Computed values

Task: estimate the r2SCAN+rVV10//rev-vdW-DF2 result for SiH2I2* → SiHI2* + H* on the Si-terminated Mo5Si3(110) surface (remark: not checked against measurements).
Answer: reaction energy (each species adsorbed separately) -0.47 eV